At the r2SCAN+rVV10 level, AsP2Sb (#8) shows a √⟨u_a²⟩ of Sb at 298 K of 0.116 Å, a Sb rms displacement from equilibrium along b, ⟨u_b²⟩^(1/2), at 298 K of 0.096 Å, a root mean square atomic displacement (Sb, ∥ c, 298 K) of 0.132 Å, a √⟨u_a²⟩ of As at 298 K of 0.112 Å, an As rms displacement from equilibrium along b, ⟨u_b²⟩^(1/2), at 298 K of 0.101 Å and a root mean square atomic displacement (As, ∥ c, 298 K) of 0.137 Å.
At the r2SCAN meta-GGA level, Cu2S4SnZn (#121) (600 K) shows a phononic part of the thermal conductivity of 4.1 W/(m K), a lattice thermal conductivity κl in the absence of isotopic disorder of 4.1 W/(m K), a phonon thermal conductivity for a grain size of 100 nm of 2.3 W/(m K), a phononic thermal diffusivity of 2.0 mm²/s, a CV/V of 2.04 MJ/(m³ K) and an anharmonic linewidth/frequency (heat-capacity-weighted, %) of 4.9.
According to r2SCAN meta-GGA, ScAg4 (I4/m) has a phonon cutoff energy of 26 meV.
At the r2SCAN+rVV10 level, Ag3AsSe4 (#121) (remark: has imaginary modes; without LO-TO splitting) shows a highest-frequency Γ mode without LO–TO splitting of 257 cm⁻¹.
At the r2SCAN+rVV10 and r2SCAN level, AgInMgSe3 (#8) shows a C11 of 81.2 GPa, a C12 of 37.0 GPa, a C13 of 42.0 GPa, a C22 of 75.0 GPa, a C23 of 43.5 GPa and a C33 of 68.1 GPa.
At the r2SCAN+rVV10 level, BiCa4OSb (#107) (300 K) shows a cubic force at classical thermal amplitudes (% of harmonic) of 16, a Γ_4ph as a percentage of Γ_total for heat-carrying phonons of 23 and a percentage contribution of tunneling to thermal conductivity of 10.
At the r2SCAN meta-GGA level, CaFe2O4-type BaGd2O4 shows a root-mean-square displacement of Ba along one axis at 298 K of 0.083 Å, a root-mean-square displacement of Gd along one axis at 298 K of 0.068 Å and a root-mean-square displacement of O along one axis at 298 K of 0.086 Å.
According to r2SCAN+U, Ni2O6SbSc (#146) has an isochoric specific heat capacity (298 K) of 0.495 J g⁻¹ K⁻¹.